compound; space group; case; method; remark; result
clean (1̄11)-oriented monoclinic ZrO₂ surface; -; "surface Zr atom (bonded to 5 O, and to I of the adsorbate; 0.8 Å below the adsorbate-free surface's top heavy atom) beside reacted TiI4 (split into I3Ti (on O and Zr) and I (on Zr)), adsorbed at an areal density of 0.75/nm²"; PBEsol ΔSCF on r²SCAN+rVV10 geometries; "its lab check passed, but had no case like this; its calibration, in a metal, may not carry over; other products may be lower; less sure for a transition metal in a compound"; BE(Zr 3d5/2) relative to E_vac of the surface prior to adsorption (single-line experimental calibration) 186.26 eV
indium interstitial close to the amorphous Al₂O₃/amorphous InGaZn₄O₇ interface; -; 0.7 Å into the amorphous InGaZn4O7 from interface 2, bonded to 5 O at charge +3, bonded to 5 O at charge +1, Fermi level at the VBM of amorphous InGaZn4O7, against tetragonal In; r²SCAN; "one site in one model; includes a wider rearrangement of the stack; the defect moves or rebonds away from this site; not checked against measurements"; "E^f (q = +2) -0.45 eV; E^f (q = +1) -0.86 eV"
α-Al₂O₃; R3̄c, #167; Zr–Zr complex (Zr_Al–Zr_Al), charge -1, spin 1/2, about Ci symmetry, nucleus: O with 2 Al at 1.74 to 1.83 Å and 2 Zr at 2.09 to 2.12 Å, 2.09 Å from the atom with the most spin, mean of 2 alike; DD-PBE0 on HSE06 geometries; -; "¹⁷O A_iso 1.90 MHz; anisotropic part b of the ¹⁷O hyperfine interaction (A∥ = a_iso + 2b) -3.70 MHz; oxygen-17 quadrupole coupling constant (QCC) -2.29 MHz; site spin magnetisation (Voronoi-cell integration) 0.048 electrons"
amorphous gallium zinc oxide (Ga:Zn = 2:1 in atomic ratio) with interstitial hydrogen; -; 168-atom supercell, sample 8; HISS + transition-state theory with r²SCAN prefactors; "a learned potential made the glass; the activation energy is too high, to judge by measurements"; "log₁₀(D / cm² s⁻¹) in charge state +1 at 100 °C -19.9; log₁₀(D / cm² s⁻¹) in charge state +1 at 200 °C -15.9; log₁₀(D / cm² s⁻¹) in charge state +1 at 400 °C -11.4"
WSi2; I4/mmm; Ga migration by the vacancy mechanism, on Si's site, paired with a vacancy of Si; optB86b-vdW on r²SCAN geometries; "not checked against measurements; may not be converged with the cell's size"; Eb(solute–vacancy), with Eb > 0 for attraction -0.13 eV
reactant complex of the gas-phase abstraction Sc(Me-amd)Cp2 + H → Sc(CH3NC(CH2)NCH3)Cp2 + H2; -; "doublet; Me-amd: N,N'-dimethylacetamidinate"; ωB97M-V//ωB97X-D3(BJ); not checked against measurements; H − H(separated reactants) at 298 K 0.6 kJ/mol
Ru(0001) with hcp-site O at one-quarter-monolayer coverage in a (2×2) arrangement; -; "band of the antisymmetric C-H stretch of CH3 bonded to C (mixed with the antisymmetric C-H stretch of CH2 bonded to C and Zn; the lower in wavenumber of 2 such; 3 modes per cell) at the reacting site after the step ZnEt2 → ZnEt* + Et*, computational cell 1.0 nm² in area"; GGA-PBEsol; "not checked against measurements; the product may have lower forms"; integrated IR absorption intensity per cell, polarised along the surface normal 9.2 km/mol
rhombohedral AlLaO₃; -; Mo-for-Al substitution; G0W0@r²SCAN + r²SCAN relaxation energies; "less sure for a partly filled d or f shell; r2SCAN misplaces the host's 4f levels; the host's gap may be too narrow; not converged with the cell's size; not checked against measurements"; (3+/2+) defect level above the top of the valence band 2.30 eV
Ni(CH₂CHCH₂)₂ adsorbed on (111)-oriented, Ni/Si-terminated NiSi after prior adsorption of 2.6 H atoms per nm²; -; slab area 1.16 × 10⁻¹⁴ cm² per cell; rev-vdW-DF2; the layer rearranges into a higher form than its reference, and a lower one may exist; "minimum bond length from adsorbed-species nickel to surface silicon 2.18 Å; minimum bond length from adsorbed-species carbon to surface silicon 1.93 Å; max. Ni-C bond length (adsorbate) 2.29 Å; longest C–C bond in the adsorbed species 1.50 Å"
amorphous Al₂SiO₅ network; -; reaction Al-O + HBr → Al-Br + H-O of one molecule with one Al-O bond, for one 2.09 Å bond chosen for a low-energy transition state, attacked Al bonded to 5 O, leaving O bonded to 1 Si and 2 Al at 92° and 132° to that bond; rev-vdW-DF2 on r²SCAN+rVV10 geometries; "barely checked against measurements; a learned potential made the glass; probably about 0.2 eV too low, to judge by coupled cluster on molecules; the search is unsure in glasses with a metal"; "transition state energy ETS (referenced to the free gas and pristine glass) 0.23 eV; activation energy relative to the molecule's lowest-energy state next to the bond 0.77 eV"
N_ad on Ti₅Si₃(0001) (mixed Si/Ti termination); -; weakest-bound of 2 N_ads per cell (4.2 nm⁻²), lowest-energy site, the rest coadsorbed; rev-vdW-DF2; metastable, as a structure with one of the layer's atoms under the surface lies lower; "height of the nitrogen atom over the uppermost atoms of the pristine surface 0.32 Å; nearest-neighbor N–Si distance 1.72 Å; nearest-neighbor N–Ti distance 1.88 Å; distance between N and its nearest N neighbour in the adsorbed layer 3.43 Å; QTAIM charge of N -1.72 e"
a shorted capacitor of polar (Pca21) Hf0.5Zr0.5O2 (001) between Mo(110) electrodes; -; 8 cation planes thick, ordered alloy, at -2% biaxial strain, bcc Mo strained to fit the film, abrupt single-domain model, polarization counted from cubic fluorite; PBEsol with a finer k-mesh on r²SCAN+rVV10 geometries; "the same calculation in r2SCAN+rVV10 missed its lab check; includes any change in the interface's bonding"; n-type SBH difference between polarization states (away from minus toward the electrode) -0.22 eV
bare AlN(101̄0) surface; -; ordered monolayer of the phosphonic acid C11H26NO3P (R-PO(OH)2 → RPO3H* + H*, R = 11-aminoundecyl, H* on a surface anion), 3.24 molecules per square nanometre, with 1 in the computational cell; rev-vdW-DF2; "this kind of calculation missed its lab check; protons moved, so the layer isn't quite the equation's product"; ML thickness (top atom of uncoated substrate to top atom of film, leaving out H) 12.0 Å
Mg atom occupying an Ru site in amorphous Ru₈₀P₂₀; -; mean value over the sites sampled; PBEsol on r²SCAN geometries; "the same calculation in r2SCAN missed its lab check; a learned potential made the glass; other atoms move most in some hops; some hops end in hardly any well; only 2 sites gave a value; sites were chosen for an easy hop of the host's atom"; activation energy of the vacancy hop relative to that of Ru itself (difference in barriers minus vacancy binding) -1.13 eV
a Si dangling bond (backed by three N) with added Br near the interface of SiO2 on Si3N4; -; 6.8 Å into the amorphous Si3N4 from interface 1; HISS; "one site in one model; a metastable level in HSE06; a lower structure may be missing; the passivant doesn't stay bonded at the defect; the defect moves or rebonds away from this site; a nearby site is lower; a lower state of another sort isn't counted; its rebonding leaves an atom further out short of a bond; the same calculation in HSE06 missed its lab check"; (+2/+1) charge transition level above the VBM of amorphous Si₃N₄ 1.77 eV
ordered Hf₀.₅Zr₀.₅O₂; Pc, #7; Au-for-Hf substitution, spin magnetic moments of 0 and 1 μB in charge states -1 and -2, respectively; DD-r²SCAN; -; "mass-weighted structural difference ΔQ = (Σ mi ΔR_i²)^½ between charge states -1 and -2 2.03 amu^½ Å; largest single-atom relaxation between charge states -1 and -2 0.17 Å"
the reaction SiH3Cl* → SiH3* + Cl* on Si-terminated MnP-type RhSi(011) (axes b < a < c) precovered with 10.1 F per nm²; -; 1.58 nm² cell; optB88-vdW//rev-vdW-DF2; "the same calculation in rev-vdW-DF2 missed its lab check on clean surfaces' barriers; the surface itself rearranges; the layer rearranges into a lower form than its reference; an adsorbed state may be short-lived; the layer has a lower arrangement that the search missed; the barrier may be too high, as the path starts above the reactants' lowest state; counts from the reactant's rearranged layer; the top may be too high, as its layer is in a higher form than the reactant's; may include a further rebuilding of the surface; a lower path, on which other bonds change too, may exist; DFT didn't follow the whole path"; activation barrier relative to the adsorbed reactant 3.41 eV
Ni₂Si; Pnma, #62; self-supporting film (orientation (010), thickness 0.37 nm), number of atomic layers: 2, T: 300 K, transport axis: [100]; RPBE on rescaled r²SCAN geometries; not checked against measurements; "ballistic conductance normalised to width 7.03 G₀/nm; conductance per unit cross-section in the ballistic limit 1.44 ×10¹⁵ S/m²; ballistic conductance per area normalized to the bulk value 2.19; fraction of bulk conductivity at the same constant scattering time 1.84"
Al vacancy near the interface of SiO₂ on polar Al₀.₂₅Ga₀.₇₅N surfaces; -; 3.1 Å into the Al0.25Ga0.75N from interface 1, the metal face, (0001), of Al0.25Ga0.75N against SiO2, at a site bonded to 4 N, Fermi level at the VBM of Al0.25Ga0.75N, against fcc Al; HISS; "one site in one model; the defect moves or rebonds away from this site; a hybrid's energy for a metal is a doubtful reference; not checked against measurements"; E^f (q = +2) 7.63 eV
Pca2₁ HfO₂ with 6.25% Gd on cation sites, compensated by vacancies on 1.56% of O sites; -; (001) layer under equibiaxial strain of 0%, one Hf₃₀Gd₂O₆₃ special quasi-random cell, domain-wall-free switching through Pbcm with oxygen displaced across the cation layers; HSE06 on r²SCAN+rVV10 geometries; 4f levels left out; calculated Eg (at the transition state) 4.9 eV
TiO₂ in the rutile structure; -; (110)-oriented film under 0% biaxial strain, space group I212121, axes of the ideal rutile cell with a ≤ b; GGA-PBEsol; "the same calculation in r2SCAN+rVV10 missed its lab check; its symmetry isn't settled; r2SCAN+rVV10 missed a lab check of how strain shifts anatase's soft mode; undoped rutile TiO2 comes out much too soft"; "soft-mode dielectric strength normalised to the sum over all polar phonons (E ∥ a) 0.93; fraction of the b-axis ionic permittivity due to the soft mode 0.93"
Ta₅N₆; P6₃/mcm, #193; H bound to the Ta vacancy, lowest-energy Ta site, H coordinated by 1 N, vacancy formation energy included, H referenced to H₂ gas and Ta to the pure element; r²SCAN+rVV10 on rescaled r²SCAN geometries; "not checked against measurements; the real crystal is probably full of vacancies, unlike this ideal one; a site further from the vacancy may bind it more"; "solution energy E_sol excluding zero-point energy 0.48 eV; solution energy E_sol with r²SCAN ZPE 0.63 eV"
Nb_3 cluster on monolayer MoSe₂; -; putative global minimum, unreacted with the surface; r²SCAN+rVV10; "this method missed its lab check; rests on an intact structure that is metastable against reacting with the surface"; reaction energy for cluster(N) → cluster(N−1) + isolated adatom, all adsorbed 3.14 eV
bare TiN(100) surface; -; Al atom (bonded to H and 2 C, and to N of the surface) of intact adsorbed AlHMe2, adsorbed at an areal density of 0.86/nm²; PBEsol ΔSCF on r²SCAN+rVV10 geometries; "its lab check passed, but had no case like this; its calibration, in a metal, may not carry over"; Al 2p3/2 binding energy (referenced to the Fermi level, calibrated to one measured line) 73.43 eV